## ZrSi2 (zirconium disilicide) (space group Cmcm, no. 63), interstitial He diffusion, at the highest saddle for diffusion in three dimensions, He next to 1 Zr and 2 Si
r2SCAN results
partial charge on helium from Bader analysis: -0.17 e
He Bader volume: 4.1 Å³

## amorphous Y2Si2O7, one He atom, at one cell's lowest site, centred 2.57 Å from the nearest atom of the undisturbed glass, closest contact He to O 2.59 Å, at rest
r2SCAN+rVV10 results
remark: a learned potential made the glass
Bader atomic charge Q(He): -0.02 e
max. atomic displ. (host atoms): 0.06 Å
glass strain energy: 0.00 eV